1. NaIrS2 [#160]: WC orientationally averaged effective hole mass (harmonic average) 0.971 m₀
2. Cs2MgSiTe4 [#121]: LDA orientationally averaged effective hole mass (harmonic average) 0.481 m₀
3. CaSnTe2 [#123]: HLE16 orientationally averaged effective hole mass (harmonic average) 0.096 m₀
4. Mg3Sn3Zn2O8 [P4mm]: r²SCAN (remark: doubtful) orientationally averaged effective hole mass (harmonic average) 3.021 m₀
5. ScAgS2 [C2]: PBEsol orientationally averaged effective hole mass (harmonic average) 0.603 m₀, polycrystalline shear modulus in the Voigt-Reuss-Hill approximation 24.06 GPa, E_Hill 64.79 GPa, VRH Poisson's ratio 0.346, longitudinal wave speed c_L in a polycrystal 4.626 km/s
6. Ba3PCl3 [#221]: PBEsol orientationally averaged effective hole mass (harmonic average) 0.337 m₀, polycrystalline shear modulus in the Voigt-Reuss-Hill approximation 17.82 GPa, E_Hill 45.16 GPa, second-order elastic constant C11 78.22 GPa, second-order elastic constant C12 9.47 GPa
7. Ba2HgP2 [I4/mmm]: BLYP orientationally averaged effective hole mass (harmonic average) 0.452 m₀, second-order elastic constant C11 54.21 GPa, second-order elastic constant C12 19.10 GPa, second-order elastic constant C13 7.63 GPa, second-order elastic constant C33 66.91 GPa
8. KMgZnBO3Cl2 [#146]: r²SCAN orientationally averaged effective hole mass (harmonic average) 2.751 m₀, highest Γ-point phonon frequency of the simulation cell 1273 cm^-1, excess enthalpy over a mechanical mixture of R32 KZn2BO3Cl2 and R32 KMg2BO3Cl2 -1.357 meV/atom